La2Ti2O7 (C2/m) was studied in r2SCAN meta-GGA (remark: doubtful), where its harmonic average of the effective mass of holes over crystal directions equals 1.609 m₀. V3S2 (I4/mmm) (pressure: 3 GPa) was studied in r2SCAN+rVV10, where its average DOS within approximately ±0.2 eV of the Fermi level equals 0.653 states/eV per atom. Within DFT (PBEsol), HfZrO4 (Pmmn) is found to have a lowest q = 0 optical phonon frequency ν_opt (minus sign if imaginary) of 37.78 cm^-1, an average κL at 300 K of 3.556 W/(m·K) and a κl,avg (300 K, no isotope scattering) of 3.561 W/(m·K). Within TM, CaMn2As2 (P-3m1) (+3% biaxial strain in the (0001) plane, other dimensions held) (remark: not the ground state) is found to have a magnetic moment of 1.17 μB per atom.